Within PBEsol on HSE06 geometries, a Hf–vacancy defect pair (HfSi–VO) in α-quartz SiO2 (charge -1, spin 1/2, about C1 symmetry, nucleus: O with 2 Si at 1.59 to 1.68 Å, 3.82 Å from the atom with the most spin) (remark: a lower, rearranged state exists) is found to have a Fermi contact hyperfine coupling a_iso of ¹⁷O of -25.3 MHz, a ¹⁷O anisotropic HFCC A_aniso (A∥ = A_iso + 2A_aniso) of -2.34 MHz, a CQ(¹⁷O) of -4.63 MHz and a Voronoi spin population of the atom of 0.024 electrons.
Within PBEsol on HSE06 geometries, a Co dopant on a Hf site (CoHf) in m-HfO2 (charge 0, spin 5/2, about C1 symmetry, nucleus: O with 1 Co at 1.85 Å and 2 Hf at 2.09 to 2.16 Å, 1.85 Å from the atom with the most spin) (remark: a lower, rearranged state exists) is found to have a Fermi contact hyperfine coupling a_iso of ¹⁷O of -15.5 MHz, a ¹⁷O anisotropic HFCC A_aniso (A∥ = A_iso + 2A_aniso) of 3.43 MHz, a CQ(¹⁷O) of -1.39 MHz and a Voronoi spin population of the atom of 0.393 electrons.